DFT results

Task: estimate the DFT-r2SCAN result for orthorhombic SrCeO3 (no spin).
Answer: crystal density 5.74 g/cm^3 and cohesive energy (E_coh) 6.29 eV per atom
Experimentally, SrCeO3 (orthorhombic perovskite, Pnma) has a density of 5.81 g/cm³ (298 K, theoretical density from lattice parameters, X-ray diffraction).

Task: estimate the r²SCAN+rVV10 result for Sn4 Zr5 in P6_3/mcm.
Answer: crystal density 7.77 g/cm^3, signed distance to the hull of all other phases (positive above) -41 meV atom⁻¹, cohesive energy (E_coh) 5.56 eV per atom and Fermi-level density of states 0.47 per eV per atom

Q: What does r²SCAN+rVV10 give for rock-salt MgO?
A: The crystal density is 3.65 g/cm^3, the signed distance to the hull of all other phases (positive above) is -1591 meV atom⁻¹ and the cohesive energy (E_coh) is 5.37 eV per atom.
Experimentally, it has a density of 3.58 g/cm³ (Irtran 5) and a cohesive energy of 5.1879 eV per atom (cubic, 0 K).

Task: estimate the DFT-r2SCAN result for BaHoAgTe3 in Cmcm.
Answer: crystal density 6.75 g/cm^3 and signed distance to the hull of all other phases (positive above) -24 meV atom⁻¹

Task: estimate the DFT-r2SCAN result for Ho1 Pb1 Zr2 in Cmcm.
Answer: crystal density 8.87 g/cm^3, signed distance to the hull of all other phases (positive above) -18 meV atom⁻¹ and Fermi-level density of states 0.40 per eV per atom

Task: estimate the DFT-r2SCAN result for Sc2(CN2)3 in R-3c.
Answer: crystal density 2.35 g/cm^3, signed distance to the hull of all other phases (positive above) -66 meV atom⁻¹ and cohesive energy (E_coh) 6.29 eV per atom

Q: What does DFT-r2SCAN give for N2 Nb1 Ti1 in P6_3/mmc?
A: The crystal density is 6.94 g/cm^3, the signed distance to the hull of all other phases (positive above) is 43 meV atom⁻¹, the cohesive energy (E_coh) is 6.77 eV per atom and the Fermi-level density of states is 0.60 per eV per atom.

Task: estimate the DFT-r2SCAN result for BaSbO3 in R-3.
Answer: crystal density 6.68 g/cm^3, signed distance to the hull of all other phases (positive above) 69 meV atom⁻¹ and cohesive energy (E_coh) 4.82 eV per atom